Computed values

Compound  Case  Method  Remark  O 1s XPS binding energy shift (initial-state approximation) referenced to the mean of all O sites in the defect-free film [eV]  Initial-state O 1s core-level binding energy shift relative to the same atom in the defect-free structure [eV]
low-density amorphous InGaZnO$_4$ (4.75 g/cm³)  O atom (bonded to 1 In, 1 Ga and 1 Zn; 3.74 Å from the defect) at an O vacancy holding one H (charge -1; as H on metal; the missing O was bonded to 1 In and 2 Ga; nearest metals Ga at 1.6 Å, Ga at 1.8 Å, In at 2.3 Å, Zn at 3.2 Å and Zn at 3.2 Å)  r2SCAN  not checked against measurements; a learned potential made the glass; metals trap two of the electrons, and in HSE06 such forms are almost never as stable as charge +1; without the cell's charged background, about 0.2 eV higher per unit of positive charge; with the core hole its sign may differ  -0.33  -0.33